Computed values

Formula & Symmetry & Case & Method & Remark & Result \\
\hline
interstitial oxygen in amorphous indium zinc oxide (In:Zn = 1:1) & - & peroxo site, q = 0 geometry: d(O–Zn) = 1.96 Å, d(O–In) = 2.13 Å, d(O′–Zn) = 1.92 Å, d(O′–In) = 2.35 Å, EF = EC, vs. ½O2 & DFT-HSE06 & a learned potential made the glass; not checked against measurements, and a related check on crystals missed; one site in one model & formation energy (charge 0) 0.88 eV; formation energy (charge -2) -0.52 eV \\
amorphous mixed oxide of indium, gallium and zinc in the atomic proportions 4:2:3 & - & O atom (bonded to 2 In, 1 Ga and 1 Zn at 1.85 to 2.21 Å), defect-free quenched configuration #5 & HSE06 on r2SCAN geometries & such values missed their lab check; a learned potential made the glass & quadrupole coupling C_Q of ¹⁷O 2.58 MHz \\
F occupying the oxygen site in underdense a-InGaZnO4 (ρ = 4.75 g cm⁻³) & - & - & HSE06 (relaxed in HSE06) & a learned potential made the glass; not checked against measurements; the sites that gave a value needn't be typical & standard deviation over sites of the reaction energy of filling the O vacancy (from ½F2, charge +2 when empty and +1 when filled, Fermi level at the conduction band minimum) 0.47 eV \\
YAl3N4 & Cm & Si on Al's site, an ordered alloy, on the 2a site with 4 N neighbours at a mean 1.96 Å & DD-RSH-CAM & - & distance from the Si atom to its nearest neighbour, N (charge +1) 1.78 Å; displacement of the Si atom from the lattice site (charge +1) 0.14 Å; distance from the Si atom to its nearest neighbour, N (charge -1) 1.80 Å; displacement of the Si atom from the lattice site (charge -1) 0.32 Å \\
OH-covered SiO2 (101) surface (α-cristobalite model) with 4.9 (Si-O)3Si-OH groups per nm² & - & etch step (*CH2)(*O)2SiF + H(g) → (*O)2SiF• + *CH3 (H• breaking the Si-C back bond, from the C side; CH2 in place of one of the site's O neighbours), 1.63 nm² surface cell & ωB97M-V//r2SCAN+rVV10 with a CCSD(T) cluster correction & this method missed its lab check on barriers; semilocal DFT tends to lower or remove radicals' barriers; the product probably lies well above its usual form & reverse barrier 1.29 eV \\
clean (110)-oriented NiAl surface & - & reaction Hf(NMe2)4 → C8H23HfN4* + H* (by C-H scission; Hf(NMe2)4 = tetrakis(dimethylamido)hafnium) at a full inhibitor layer of aniline (bound by aniline → C6H6N* + ½ H2; 4.3 per nm²), less one molecule per cell,, 0.92 nm² supercell & rev-vdW-DF2//r2SCAN+rVV10 & not checked against measurements & transition-state energy (relative to the separated reactants) 0.81 eV; shift of the transition-state energy by the inhibitor (inhibited less uninhibited surface, each at its best site) 1.93 eV \\
solid Mg2(dmamp)2(acac)2 & - & molecular crystal, space group P-1, Z = 1 in the primitive cell & r2SCAN+rVV10//rev-vdW-DF2 & the same calculation in rev-vdW-DF2 missed its lab check on differences between like compounds; melting and decomposition are ignored & log10 of the vapor pressure in Pa (25 °C) -6.4; log10 of the vapor pressure in Pa (100 °C) -1.1; log10 of the vapor pressure in Pa (150 °C) 1.3; log10 of the vapor pressure in Pa (200 °C) 3.3; sublimation temperature at a vapor pressure of 1 Torr 442 K \\
ferroelectric Pca2_1 Hf0.5Zr0.5O2(001) film sandwiched between Ti-terminated TiN(111) electrodes under short-circuit conditions & - & cation-ordered monodomain film of 10 cation layers, rocksalt TiN electrodes strained to the film lattice, sharp interfaces, P relative to cubic fluorite & PBEsol with a finer k-mesh on r2SCAN+rVV10 geometries & the same calculation in r2SCAN+rVV10 missed its lab check; includes any change in the interface's bonding & change in the electron barrier on polarization switching (pointing away from the electrode minus toward it) 0.26 eV \\
N vacancy near the interface of pseudomorphic Al0.25Ga0.75N on GaN(0001) & - & 4.2 Å into GaN from interface 1, Ga-polarity (0001) face of GaN touching Al0.25Ga0.75N, 4 bonds to Ga & TASK & one site in one model; a metastable level in HSE06; the same calculation in HSE06 missed its lab check & transition level above valence band of GaN (+3/+2) 0.06 eV \\
polar orthorhombic hafnium dioxide & #29 & vacancy on the O sublattice, at the O site with 4 Hf neighbors (average distance 2.18 Å), spin moment 0 μB in the +2 charge state and 1 μB in the +1 charge state, with the +1 charge state in a metastable structure & HISS & such values missed their lab check & emission width at 0 K (electron capture at charge +2) 0.50 eV; emission width at 0 K (hole capture at charge +1) 0.50 eV \\
gaseous AlF2(CO) & - & name: carbonyldifluoroaluminium & ωB97M-V//ωB97X-D3(BJ) & not checked against measurements & adiabatic ionization energy 7.33 eV \\
wurtzite gallium(III) nitride & #186 & defect pair of a vacancy on the Ga sublattice and a F interstitial defect, charge -1, spin 1/2, about C1 symmetry, nucleus: N with 3 Ga at 1.91 to 1.93 Å, with the most spin & DFT-HSE06 & - & principal ¹⁴N hyperfine value (smallest in size) -2.37 MHz; principal ¹⁴N hyperfine value (middle in size) -2.45 MHz; principal ¹⁴N hyperfine value (largest in size) 116 MHz; core-polarization part of the isotropic ¹⁴N hyperfine coupling -40.2 MHz \\
model structure 2 for the SiO2-on-Si(001) system & - & Si atom (bonded to 1 H at 1.48 Å and 4 O at 1.69 to 1.81 Å; bonded to the added H; 2.6 Å into the amorphous SiO2 from the interface) at interstitial H (charge -1; 3.8 Å into the amorphous SiO2 from the interface) in a stack & DFT-HSE06 & one small model of the interface & intrinsic-atomic-orbital (IAO) charge of Si (ground state) 1.52 e \\
HMe-amd adsorbed on Ru/Si-terminated CsCl-type RuSi(110) & - & HMe-amd: N,N'-dimethylacetamidine & optB88-vdW//rev-vdW-DF2 & the same calculation in rev-vdW-DF2 missed its lab check & adsorption energy (negative if bound) -1.35 eV; formation energy (against CH4(g), NH3(g) and H2(g)) 3.14 eV \\
amorphous Ga-Zn mixed oxide with a molar Ga-to-Zn ratio of 2:1 & - & Ga atom (neighbours O at 1.81, 1.84, 1.86 and 1.87 Å; nearest metal Zn at 2.78 Å; 5.83 Å from the defect) at an O vacancy holding one H (charge 0; as H on metal; the missing O was bonded to 2 Ga and 1 Zn; nearest metals Zn at 1.9 Å, Ga at 2.0 Å, Ga at 2.5 Å, Ga at 2.7 Å and Ga at 3.2 Å) & DFT-r2SCAN & a learned potential made the glass; this form is never the stable one in HSE06 & net s spin on the atom (in its PAW sphere) 0.003 electrons; net p spin on the atom (in its PAW sphere) 0.003 electrons; net d spin on the atom (in its PAW sphere) 0.001 electrons \\
surface reaction Al(CH3)Cl* → Al(CH3)* + Cl* on the Al-terminated γ-TiAl(110) surface & - & - & r2SCAN+rVV10//rev-vdW-DF2 & the same calculation in rev-vdW-DF2 missed its lab check; the slab's lower magnetic state isn't used & activation barrier from the adsorbed reactant 0.19 eV \\
the reaction SiH3N(C(CH3)(NCH3))(CH3)* → Me-amd* + SiH3* on Ni/Si-terminated NiSi(111) & - & Me-amd: N,N'-dimethylacetamidinate & rev-vdW-DF2 & this method missed its lab check; it probably has a faster way to split & activation barrier from the adsorbed reactant 0.70 eV; energy of the transition state relative to the gas-phase reactant -1.67 eV \\
amorphous mixed oxide of indium, gallium and zinc in the atomic proportions 1:2:1 & - & O atom (bonded to 2 Ga and 1 Zn; to 1 In, 2 Ga and 1 Zn without the defect; 3.71 Å from the defect) at interstitial H (charge -1; as a hydroxyl; nearest metals Ga at 2.3 Å, Zn at 2.3 Å, In at 2.6 Å, Ga at 2.8 Å and Ga at 3.0 Å) & DFT-r2SCAN & not checked against measurements; a learned potential made the glass; it may ionize in a larger cell; metals trap two of the electrons, and in HSE06 such forms are almost never as stable as charge +1; without the cell's charged background, about 0.2 eV higher per unit of positive charge; with the core hole its sign may differ & initial-state O 1s binding-energy shift (relative to its element's mean in the defect-free film) 0.08 eV; initial-state O 1s binding-energy shift (relative to the same atom without the defect) 0.08 eV \\
AlN with 16.7% cation-site Er doping in the layered-hexagonal (h-BN-type) phase, layers held planar & - & unstressed, disorder represented by a single Al40Er8N48 quasirandom cell & r2SCAN+rVV10 & not checked against measurements & lattice constant a 3.392 Å; lattice constant c 4.358 Å \\
dissociation of adsorbed Si3H8 into adsorbed SiH3SiH2 and SiH3 on the Si-terminated CoSi2(111) surface precovered with 16.1 silicon atoms per nm² & - & surface cell area 1.12 nm² & r2SCAN+rVV10//rev-vdW-DF2 & the same calculation in rev-vdW-DF2 missed its lab check on clean surfaces' barriers & activation barrier from the adsorbed reactant 0.91 eV; reverse activation barrier from the separately adsorbed products 2.30 eV; energy of the transition state relative to the gas-phase reactant 0.43 eV; energy of the transition state less that on the clean surface, both relative to the gas 0.19 eV \\
amorphous mixed oxide of indium, gallium and zinc in the atomic proportions 3:1:2 & - & O atom (bonded to 3 In; to 3 In and 1 Ga without the defect; 2.76 Å from the defect) at interstitial H (charge +1; as a hydroxyl; nearest metals In at 2.6 Å, In at 2.6 Å, In at 2.7 Å, Ga at 2.8 Å and Ga at 2.9 Å) & LAK on r2SCAN geometries & such values missed their lab check; a learned potential made the glass & quadrupole coupling C_Q of ¹⁷O 3.27 MHz \\
wurtzite cadmium(II) sulfide & - & substitutional P impurity at the Cd site & r2SCAN+rVV10 with HSE06 band edges & an unsure finite-size correction & zero phonon line (electron capture at charge +3) 1.32 eV; relaxation energy (electron capture at charge +3) 0.71 eV; mean phonon energy (electron capture at charge +3) 25 meV; lower bound on the Huang Rhys factor (electron capture at charge +3) 28.5; classical barrier to nonradiative capture (electron capture at charge +3) 0.13 eV; emission width at 300 K (electron capture at charge +3) 0.47 eV \\
Sc in place of Al paired with a vacancy of N at the 180° domain wall on (10-10) in wurtzite AlN & - & the zigzag inversion boundary IDB*, charge +1, defect at (0.333, 0.667, 0) and (-0.333, 0.333, 0) of the non-polar parent's cell, one defect per 185 Å² of wall, wall moving held flat & LDA on r2SCAN+rVV10 geometries & not checked against measurements & barrier for the same area of wall without the defect 5.791 eV \\
a free-standing (-111) film of 6 cation layers cut from monoclinic (P21/c) ZrO2 & - & bare, doped with 1 Ti for Zr per 44 Å² cell, dopants in the second cation layer & LDA on r2SCAN+rVV10 geometries & not checked against measurements & solution energy (taking up rutile TiO2 and giving off monoclinic ZrO2) 0.411 eV per Ti; change on doping in the vacuum-level step (face near the dopants minus far face) 0.03 eV \\